crystal & symmetry & functional & bulk modulus [GPa] \\
\hline
Fe6CoGe & R-3m & r2SCAN & 169 \\
orthorhombic Mo₆FeCo₂B₆ & #71 & r2SCAN & 308 \\
orthorhombic CaLa₂Fe₃C₆ & #38 & r2SCAN & 121 \\
monoclinic CaCoC & #14 & r2SCAN & 109 \\
cubic CsAu₃Sn & #221 & r²SCAN+rVV10 & 50 \\
gamma-magnesium silver antimonide & - & r²SCAN+rVV10 & 69 \\
tetragonal Li₄CaSeI₄ & #139 & r2SCAN & 19 \\
tetragonal BaMn₃NiAs₃ & #129 & r2SCAN & 60 \\
monoclinic MnF₃ (manganese trifluoride) & #15 & r²SCAN+U & 26 \\
cubic Hf₂₀Zr₆CoC₂₇ & #225 & r2SCAN & 240 \\
monoclinic FeB₂ (iron diboride) & #11 & r2SCAN & 267 \\
cubic La₁₂Ni₆Au & #204 & r2SCAN & 42 \\
tetragonal Fe₁₃Co₂Rh₅ & #139 & r2SCAN & 207 \\
BaY2Te4 & C2/m & r²SCAN+rVV10 & 28 \\
cubic Co₄Al₃Ge & #229 & r2SCAN & 189 \\
cubic perovskite BaMoO₃ & - & r2SCAN & 184 \\